Simulation summary

Crystal & Symmetry & Functional & Result \\
\hline
Tb₂Co(SO₄)₂(TeO₃)₂ & P1̄, triclinic & r2SCAN+U & Te 5p PDOS per atom integrated over occupied states 1.9; Te 5p-band center vs. VBM (occupied states) -4.42 eV; S 3p PDOS per atom integrated over occupied states 1.2; S 3p-band center vs. VBM (occupied states) -7.17 eV; O 2p PDOS per atom integrated over occupied states 4.9; O 2p-band center vs. VBM (occupied states) -3.42 eV \\
Cs₂K₂Cd₃O₅ & P1̄, triclinic & DFT (r2SCAN) & Cs 5p PDOS per atom integrated over occupied states 5.9; Cs 5p-band center vs. VBM (occupied states) -8.11 eV; K 3p PDOS per atom integrated over occupied states 6.0; K 3p-band center vs. VBM (occupied states) -12.74 eV; Cd 4d PDOS per atom integrated over occupied states 10; Cd 4d-band center vs. VBM (occupied states) -6.66 eV \\
Hf3Cu5 & P4/mmm & DFT (r2SCAN) & Hf 5d PDOS per atom integrated over occupied states 3.3; Hf 5d-band center vs. E_F (occupied states) -2.51 eV; Cu 3d PDOS per atom integrated over occupied states 9.6; Cu 3d-band center vs. E_F (occupied states) -3.62 eV \\
Sr2SnSe2S2 & P21/m & r2SCAN+rVV10 & Sn 5s PDOS per atom integrated over occupied states 1.2; Sn 5s-band center vs. VBM (occupied states) -8.52 eV; Sn 5p PDOS per atom integrated over occupied states 2.1; Se 4p PDOS per atom integrated over occupied states 4.9; Se 4p-band center vs. VBM (occupied states) -1.74 eV; S 3p PDOS per atom integrated over occupied states 5.0 \\
Au7Zn2 & P-3m1 & DFT (r2SCAN) & Au 5d PDOS per atom integrated over occupied states 9.8; Au 5d-band center vs. E_F (occupied states) -4.58 eV; Zn 3d PDOS per atom integrated over occupied states 10; Zn 3d-band center vs. E_F (occupied states) -7.79 eV \\
Na₃PbIn₃Br₈ & R3̄m, rhombohedral & r2SCAN+rVV10 & Pb 6s PDOS per atom integrated over occupied states 2.0; Pb 6s-band center vs. VBM (occupied states) -6.99 eV; Pb 6p PDOS per atom integrated over occupied states 1.4; In 5s PDOS per atom integrated over occupied states 1.9; In 5s-band center vs. VBM (occupied states) -2.39 eV; In 5p PDOS per atom integrated over occupied states 0.8 \\
C2H6N4S2 & C2/c & r2SCAN+rVV10 & S 3p PDOS per atom integrated over occupied states 4.4; S 3p-band center vs. VBM (occupied states) -1.29 eV \\
B2 ErCd & - & DFT (r2SCAN) & Er 5d PDOS per atom integrated over occupied states 2.4; Er 5d-band center vs. E_F (occupied states) -1.76 eV; Cd 4d PDOS per atom integrated over occupied states 9.9; Cd 4d-band center vs. E_F (occupied states) -9.01 eV \\
Al₂Ge₂O₇ & C2/m, monoclinic & DFT (r2SCAN) & Al 3p PDOS per atom integrated over occupied states 0.7; Al 3p-band center vs. VBM (occupied states) -3.57 eV; Ge 4s PDOS per atom integrated over occupied states 0.5; Ge 4s-band center vs. VBM (occupied states) -7.53 eV; Ge 4p PDOS per atom integrated over occupied states 1.0; Ge 4p-band center vs. VBM (occupied states) -4.35 eV \\
NiS₂O₆ & R3, rhombohedral & r2SCAN+U+rVV10 & Ni 3d PDOS per atom integrated over occupied states 8.2; Ni 3d-band center vs. VBM (occupied states) -2.81 eV; S 3p PDOS per atom integrated over occupied states 1.7; S 3p-band center vs. VBM (occupied states) -6.85 eV; O 2p PDOS per atom integrated over occupied states 4.8; O 2p-band center vs. VBM (occupied states) -3.24 eV \\
Ba3IrO6 & Fm-3m & DFT (r2SCAN) & Ba 5p PDOS per atom integrated over occupied states 5.9; Ba 5p-band center vs. VBM (occupied states) -11.86 eV; Ir 5d PDOS per atom integrated over occupied states 5.9; Ir 5d-band center vs. VBM (occupied states) -4.98 eV; O 2p PDOS per atom integrated over occupied states 5.1; O 2p-band center vs. VBM (occupied states) -2.45 eV \\
Ba5Bi2P & C2/c & r2SCAN+rVV10 & Ba 5p PDOS per atom integrated over occupied states 6.0; Ba 5p-band center vs. E_F (occupied states) -14.28 eV; Bi 6s PDOS per atom integrated over occupied states 1.8; Bi 6s-band center vs. E_F (occupied states) -10.28 eV; Bi 6p PDOS per atom integrated over occupied states 4.9; Bi 6p-band center vs. E_F (occupied states) -1.81 eV \\
BiRe₃O₁₂ & R3c, rhombohedral & DFT (r2SCAN) & O 2p PDOS per atom integrated over occupied states 4.7; O 2p-band center vs. VBM (occupied states) -2.12 eV \\
Cs₂ReOCl₅ & I4mm, tetragonal & r2SCAN+rVV10 & Cl 3p PDOS per atom integrated over occupied states 5.5; Cl 3p-band center vs. VBM (occupied states) -3.31 eV \\
YNiPb & Pnma, orthorhombic & DFT (r2SCAN) & Pb 6p PDOS per atom integrated over occupied states 3.1; Pb 6p-band center vs. E_F (occupied states) -2.65 eV \\
Ag₃Au₁₂Sn & P4/mmm, tetragonal & DFT (r2SCAN) & Sn 5p PDOS per atom integrated over occupied states 2.8; Sn 5p-band center vs. E_F (occupied states) -4.31 eV \\